Simulation summary

[HSE06] SrMg in Pm-3m, cubic, DFT-r2SCAN optimised crystal structure: ρλ at constant λ = 14.1 ×10⁻¹⁶ Ω m²
[HSE06] α-quartz SiO2 in P3221, C on Si's site next to Ge on Si's site, charge +1, spin 1/2, about C1 symmetry, nucleus: Si with 4 O at 1.60 to 1.66 Å, 1.66 Å from the atom with the most spin: spin-up minus spin-down electron count in the atom's Voronoi cell = -0.003 electrons, PAW-sphere s spin population of the atom = -0.004 electrons, net p-electron spin within the atom's projector augmented-wave sphere = -0.009 electrons, d-orbital spin population in the atom's PAW sphere = 0.003 electrons
[ωB97M-V//ωB97X-D3(BJ)] gaseous C6H5ClN (SMILES [NH]c1ccc(Cl)cc1) (remark: not checked against measurements): EA_adiab = 1.81 eV
[r2SCAN+rVV10//rev-vdW-DF2] elementary step Al(N(CH₃)₂)2(Me-amd)* → Al(N(CH₃)₂)(Me-amd)* + N(CH₃)₂* over CoAl(110) with mixed Al/Co termination, Me-amd: N,N'-dimethylacetamidinate (remark: this method puts whole depositions too far uphill; the slab's lower magnetic state isn't used): ΔE_r (each adsorbed species calculated separately) = -0.71 eV
[PBE0-D3(BJ)//ωB97X-D3(BJ)] the gas-phase dissociative electron attachment e⁻ + CoCl(CO)3 → Co(CO)3 + Cl⁻ (remark: not checked against measurements; a ground state's spin is unsure): 0 K thermochemical threshold energy = -0.05 eV
[scalar-relativistic ωB97M-V] Be + N system (two neutral atoms in free space), CM-frame energies, classical scattering off the repulsive wall of the lowest electronic state found (remark: not checked against measurements): momentum transfer cross-section σ_mt at a collision energy of 100 eV = 0.991 Å², momentum transfer cross-section σ_mt at a collision energy of 300 eV = 0.418 Å², momentum transfer cross-section σ_mt at a collision energy of 1000 eV = 0.145 Å², momentum transfer cross-section σ_mt at a collision energy of 3000 eV = 0.0431 Å²
[r2SCAN-D4//PBE0-D3(BJ)] gas-phase reaction AlH2(NiPr2) → AlH + HNiPr2 (remark: not checked against measurements): enthalpy of reaction at 298 K = 222.2 kJ mol⁻¹
[r2SCAN on RPBE geometries] iron in Im-3m, cubic, interstitial nitrogen atom at the 1/2⟨111⟩ screw dislocation, Burgers vector b = 1/2⟨111⟩, ξ = ⟨111⟩, linear defect density of 1 per 7.4 Å (remark: this method missed its lab check; functionals differ widely in iron; may be wrong, to judge by measurements): defect–dislocation interaction energy, with attraction counted as positive = 0.19 eV
[r²SCAN] Ga₂O₃ with an amorphous structure, Ga atom (bonded to 4 O; 3.26 Å from the defect) at interstitial H (charge +1; as a hydroxyl; nearest metals Ga at 2.4 Å, Ga at 2.5 Å, Ga at 2.8 Å, Ga at 3.3 Å and Ga at 3.3 Å) (remark: not checked against measurements; a learned potential made the glass; includes a lasting rearrangement of the glass; without the cell's charged background, about 0.2 eV higher per unit of positive charge; with the core hole its sign may differ): initial-state ΔBE(Ga 1s) vs. the Ga mean in the defect-free film = 0.09 eV, defect-induced initial-state shift in the Ga 1s binding energy of the same atom = 0.04 eV
[RPBE + dilute-defect thermodynamics] palladium monosilicide in Pnma, orthorhombic, 0.2 at% Si above stoichiometry (remark: the same calculation in r2SCAN missed its lab check on diffusion in compounds; a lower path may exist): apparent b-axis diffusion activation energy at 300 °C, Si antisite–vacancy complex mechanism, formation plus migration = 1.10 eV, effective activation energy for divacancy-mediated diffusion along the b axis at 300 °C (formation + migration) = 2.11 eV
[r2SCAN+rVV10] Sn(NMe2)4 adsorbed on Si(111), with one CH3 on each top Si atom, adsorbed without dissociation, 0.87/nm²: Bader net charge on the adsorbed molecule or its fragments = 0.00 e, vacuum-level change caused by the adsorbate = -0.06 eV
[r2SCAN-D4//ωB97X-D3(BJ)] CCl₂CH + Cl channel of gas-phase C₂HCl₃ dissociation, parent molecule: trichloroethylene (remark: not checked against measurements): bond dissociation energy (BDE) at 0 K = 3.90 eV
[r²SCAN] zinc-blende Ge₀.₅Si₀.₅ in F-43m, cubic, Wᵢ, ordered cell, neutral defect: minimum tungsten–silicon separation r_min = 2.44 Å, bond-stretching force constant k between W and its nearest Si neighbor = 6.3 eV/Å², W–Si distance (2nd to 4th nearest Si atoms) = 2.46 Å, W–Si stretching force constant for the 2nd to 4th nearest Si atoms = 6.3 eV/Å², d_W–Ge (6 nearest Ge) = 2.83 Å, W–Ge stretching force constant for the 6 nearest Ge neighbors = 3.0 eV/Å²
[RPBE//rev-vdW-DF2] the reaction AlH(Me-amd)* → AlH* + Me-amd* on Al/Ni-terminated NiAl(110), Me-amd: N,N'-dimethylacetamidinate (remark: the saddle has no imaginary mode on a rigid slab): barrier height from the adsorbed reactant to the transition state = 2.33 eV
[r2SCAN+rVV10] disordered RuO₂ layer on Ru(0001), with 3.8 OH per nm² (a model of ruthenium's native oxide), reaction O-H* + Hf(NMe2)4 → O-Hf(NMe2)3* + HNMe2 (Hf(NMe2)4 = tetrakis(dimethylamido)hafnium), A = 1.57 nm² per cell (remark: one patch of a glass that a learned potential made): H–N separation at the saddle point for the bond that forms = 1.02 Å, Hf–O separation at the saddle point for the bond that forms = 2.83 Å, O–H separation at the saddle point for the bond that breaks = 2.15 Å, Hf–N separation at the saddle point for the bond that breaks = 2.39 Å, lower limit on the imaginary-mode wavenumber at the TS = 22 cm-1, ZPE correction to the transition-state energy, relative to the separated reactants = 0.13 eV
[transition-state theory on optB88-vdW//r2SCAN+rVV10] amorphous Al2O3 with 7.2 OH per nm², reaction [C4H10O3P]* + Mo(PhEt)2 → [C4H10O3P]Mo(PhEt)* + PhEt (Mo(PhEt)2 = bis(ethylbenzene)molybdenum) at a full inhibitor layer of butylphosphonic acid (bound by BuPO3H2 + OH* → PC4H10O3* + H2O; 5.4 per nm²), 1.11 nm² cell, gas at 10 Pa (remark: not checked against measurements; crowded by its periodic images; from a constrained structure, not a true saddle; one patch of a glass that a learned potential made; the constraint may raise the top; the reference layer relaxed to a lower form; the slab has a lower form; with estimated vibrations): Arrhenius activation energy of the reaction from the adsorbed state at 250 °C = 3.92 eV, log10(k/s⁻¹) from the adsorbed state at 250 °C = -25.6
[a collision-limit estimate on r2SCAN-D4//PBE0-D3(BJ)] gas-phase reaction AlH2(OtBu) → AlH(OtBu) + H (remark: not checked against measurements): upper-bound log10 k(p→∞) at 200 °C, with k in s⁻¹ = -20.1, upper-bound log10 k(p→∞) at 300 °C, with k in s⁻¹ = -13.7, upper-bound log10 k(p→∞) at 400 °C, with k in s⁻¹ = -9.1
[r²SCAN] amorphous In-Ga oxide (In:Ga = 2:1), O atom (of a hydroxyl; neighbours Ga at 1.95 Å (which has 5 O), Ga at 2.03 Å (6 O), In at 2.32 Å (5 O); H at 0.994 Å; 0.99 Å from the defect) at interstitial H (charge +1; as a hydroxyl; nearest metals Ga at 2.5 Å, Ga at 2.6 Å, Ga at 2.6 Å, In at 2.8 Å and In at 2.9 Å) (remark: not checked against measurements; a learned potential made the glass; without the cell's charged background, about 0.2 eV higher per unit of positive charge; with the core hole its sign may differ): initial-state ΔBE(O 1s) vs. the O mean in the defect-free film = 1.36 eV, defect-induced initial-state shift in the O 1s binding energy of the same atom = 1.19 eV
[HSE06 on r2SCAN+rVV10 geometries] Y,Ge-codoped m-ZrO₂ (P21/c), 6.25% Y and 3.12% Ge per cation site, compensating V_O on 1.56% of O sites, no applied stress, one SQS realization with cell contents Zr₂₉Y₂GeO₆₃ (remark: not checked against measurements): highest occupied level relative to that of the polar Pca2_1 phase, aligned at the anions = -0.01 eV, E_CBM − E_CBM(polar Pca21 phase), aligned at the anions = 0.02 eV
[PBEsol] β-Si3N4(0001) with 6.0 NH2 and 6.0 NH per nm², band of the bend of NH bonded to two Si (the lower in wavenumber of 2 such; one mode per cell) at the reacting site before the step N-H* + Hf(NMe2)4 → N-Hf(NMe2)3* + HNMe2, 1.5 nm² cell (remark: not checked against measurements): IR intensity per cell with the field normal to the surface = 3.3 km/mol
[ωB97M-V//ωB97X-D3(BJ)] the gas-phase dissociative ionization e⁻ + Ta(SH)2 → Ta(SH) + SH⁺ + 2 e⁻ (remark: not checked against measurements; a ground state's spin is unsure): 0 K thermochemical threshold energy = 14.38 eV
[PBE0-D3(BJ)] the gas-phase reaction Rh(EtCp)(cod) + H2 → RhH(cod) + EtCpH, cod: 1,5-cyclooctadiene (remark: not checked against measurements; the saddle lies below the separated products; oxidative addition wasn't searched): enthalpy of activation, ΔH‡, at T = 298 K for a single step, with separated reactants as the zero of enthalpy = 144.4 kJ mol⁻¹, ΔS_act at 298 K, 1 bar (one step, reactants at infinite separation) = -110 J/(mol K)
[r²SCAN] vanadium disilicide in P6₂22, hexagonal, Al(V): relaxation volume in a 243-site supercell = 4.2 Å^3, shortest defect–Si distance = 2.55 Å, Bader charge of the Al defect atom = 2.13 e
[r2SCAN+rVV10] P21/c ZrO₂ with 3.12% of the cations replaced by Zn, charge-balanced by O vacancies at 1.56% site concentration, in-plane cell vectors of the polar phase's (111) plane scaled by +2% biaxial strain, own orientation of lowest energy, one special quasi-random Zr₃₁ZnO₆₃ cell: average Bader charge of Zn = 1.37 e, average Bader charge of Zr = 2.68 e, average Bader charge of O = -1.34 e